Calculated properties

According to r2SCAN, Co<sub>2</sub>Ge<sub>3</sub>Sm<sub>3</sub> [Cmcm, #63] has a total mag. moment w/o 4f contribution of 0.00 μB per formula unit.

According to r2SCAN, Fe<sub>13</sub>Pr<sub>6</sub>Sb [I4/mcm, #140] has a total mag. moment w/o 4f contribution of 0.00 μB per formula unit.

At the r2SCAN+rVV10 level, Br<sub>10</sub>CoPm<sub>6</sub> [P-1, #2] shows a total mag. moment w/o 4f contribution of 0.00 μB per formula unit.

According to r2SCAN, GePrTi [P4/nmm, #129] has a total mag. moment w/o 4f contribution of 0.00 μB per formula unit.

According to r2SCAN, CoGaS<sub>7</sub>Sm<sub>3</sub> [P6<sub>3</sub>, #173] has a total mag. moment w/o 4f contribution of 0.00 μB per formula unit.

At the r2SCAN level, LiMnS<sub>5</sub>Sm<sub>2</sub> [Cmc2<sub>1</sub>, #36] shows a total mag. moment w/o 4f contribution of 0.00 μB per formula unit.

According to r2SCAN, B<sub>2</sub>Dy<sub>3</sub>Ni<sub>13</sub> [P6/mmm, #191] has a total mag. moment w/o 4f contribution of 0.00 μB per formula unit.

At the r2SCAN+U level, ErCu3Fe4O12 [Im-3] shows a total mag. moment w/o 4f contribution of 0.00 μB per formula unit.